Simulation summary

[r2SCAN+D4] In2Al5GaSe4S4 (space group No. 8) (remark: doubtful: it includes the strain energy of another functional's geometry): formation enthalpy = -0.83 eV atom⁻¹
[GGA-PBEsol] Fe2Pt2Ni5 (space group No. 12): N(E) within ~0.2 eV of E_F = 1.106 states/eV per atom, electron spin polarization in an energy window around E_F = -66.76 %, largest single-site spin moment (m_max) = 2.776 Bohr magnetons
[GGA-PBEsol] Ga6NP2As3 (space group No. 6), substitutional zinc on the gallium site (Zn_Ga) (site 6 of 6), on 1 of 12 sublattice sites: substitution energy E_sub = 0.72 eV
[SG4] CdHg3Sn2Si2P8 (space group No. 5): cell volume per atom = 22.9 A^3/atom
[PET-OMat-S (machine-learned potential)] TiPdNiAu (space group I-4m2): Hill shear modulus = 60.80 GPa, E_VRH = 163.3 GPa, c11 = 213.2 GPa, c12 = 164.5 GPa, c13 = 141.0 GPa, c33 = 239.9 GPa
[HISS] PdCu5Zn6 (space group Cmmm), (010) surface, 5.7 Å film (remark: doubtful: it includes the strain energy of another functional's geometry): surface energy = 1.34 J m-2
[LDA] Cd5S2Se3 (space group C2) (remark: doubtful: it includes the strain energy of another functional's geometry): formation enthalpy = -0.57 eV atom⁻¹
[TASK] Y2In3Al3N8 (space group No. 81), neutral aluminum vacancy (V_Al) (site 1 of 2), supercell size: 32 atoms: total spin magnetic moment of the cell = 3 Bohr magnetons, largest single-site spin moment (m_max) = 0.603 Bohr magnetons
[PBE0] hexagonal perovskite barium nickel trioxide, substitutional vanadium on the nickel site, on 1 of 6 sublattice sites: total spin magnetic moment of the cell = 1 Bohr magnetons, largest single-site spin moment (m_max) = 0.532 Bohr magnetons
[HSE] (001) YTaN2O surface (space group No. 62), 11.0 Å thin film: EA = 2.63 eV
[r²SCAN] Pt2Cu2Al (space group No. 166), substitutional gold on the platinum site (Au_Pt), on 1 of 14 sublattice sites: a-axis lattice constant = 2.733 Å, c-axis lattice parameter = 32.14 Å, ⟨d_NN⟩ (dopant site, 12-fold coordination) = 2.777 Å, atomic volume change ΔΩ/Ω_0 = 0.537 %
[r2SCAN+D4] cadmium diarsenide (space group No. 98), substitutional indium on the arsenic site (In_As), on 1 of 16 sublattice sites: calculated highest occupied to lowest unoccupied eigenvalue gap = 0.000 eV